F on O's site in amorphous In-Ga-Zn oxide (In:Ga:Zn = 4:2:3), at an O site originally bonded to Ga at 1.83 Å, Zn at 2.03 Å, In at 2.18 Å, Fermi level at the conduction band minimum, against ½F2 and ½O2 / DFT-r2SCAN (remark: a learned potential made the glass; not checked against measurements; one site in one model) / charged-state formation energy (q = +1): -1.30 eV
Sn(C$_{2}$H$_{5}$)Cl$_{3}$···Al(C$_{2}$H$_{5}$)$_{2}$Cl product complex formed by gas-phase ligand exchange between SnCl$_{4}$ and Al(C$_{2}$H$_{5}$)$_{3}$, spin multiplicity 1 / ωB97X-D3(BJ) / molar entropy at 298 K and 1 bar referenced to the isolated reactants: -170.3 J/(mol K) / length of the additional Cl-Al bond between the two reactants: 2.40 Å / Cl–Al Mayer BO (additional inter-reactant bond): 0.47 / total Hirshfeld charge of the reactant 1 fragment: -0.07 e
Y on Mo's site in free-standing monolayer 2H-MoS2 / rev-vdW-DF2 (remark: such values missed their lab check) / ε(-2/-1) − E$_{v}$: 1.83 eV / E$_{c}$ − ε(-2/-1): -0.10 eV / ε(-1/-2) − E$_{vac}$: -4.33 eV
monoclinic (P21/c) HfO2 with Ca on 6.25% of the cation sites and compensating vacancies on 3.12% of the O sites, stress-free, one quasi-random Hf30Ca2O62 cell / DFT-r2SCAN (remark: not checked against measurements) / theoretical band gap (counting any defect levels): 4.0 eV
diamond cubic Si in Fd-3m, As on Si's site next to interstitial N, in its lowest form at each charge / DFT-HSE06 (remark: the pair may not be bound) / charge-state +2 relaxation volume, Fermi level pinned to the valence band edge: 8.2 Å³ / relaxation volume ΔV$_{rel}$ of the +2 charge state, Fermi energy at the conduction band edge: 2.5 Å³ / min. slope of formation energy vs. (001) biaxial tensile strain across orientational variants of the defect, q = +2, E$_{F}$ = VBM: -154 meV/% / largest (most positive) strain derivative of the formation energy among defect orientations, (001) biaxial tension, charge state +2, Fermi level at the valence band maximum: 112 meV/% / strain sensitivity of the defect formation energy under [110] uniaxial tensile stress, signed minimum over orientations (q = +2, Fermi level at VBM): -82 meV/% / max. dE_f/dε over orientations (uniaxial stress ∥ [110], tensile ε > 0, q = +2, E$_{F}$ = E$_{VBM}$): 131 meV/%
clean ruthenium (0001) surface, ordered monolayer of the carboxylic acid C5H10O2 (R-COOH → RCOO* + ½ H2, R = butyl), Γ = 3.97 molecules nm⁻², 1/cell / rev-vdW-DF2 (remark: this kind of calculation missed its lab check) / coating thickness t (highest atom of the surface before coating to highest atom of the monolayer, H ignored): 6.3 Å
H-terminated Si(001)-(2×1) except at the reaction site, reaction GeCl4(g) → GeCl3* + Cl* (dissociative adsorption; GeCl3 goes to the Ge atom and Cl to the Si atom) at the two atoms of one dimer (bare Si and bare Ge), 2.36 nm² supercell / RPBE//r²SCAN+rVV10 (remark: r2SCAN+rVV10 missed its lab check on barriers) / activation energy from the adsorbed state: 0.16 eV / apparent activation energy (TS relative to the separated reactants): 0.37 eV / barrier for the reverse reaction: 2.26 eV / ΔE‡_overall, largest rise from any state to a subsequent one: 0.37 eV
molecular H$_{2}$ at an interstitial site in a-InGaZnO$_{4}$ with a reduced density of 4.75 g/cm³, Fermi level at the bottom of the conduction band, with H$_{2}$ gas as the reference state / DFT-HSE06 (remark: a learned potential made the glass; not checked against measurements) / σ(E$_{form}$) over void-adjacent sites (intact H$_{2}$, q = 0): 0.03 eV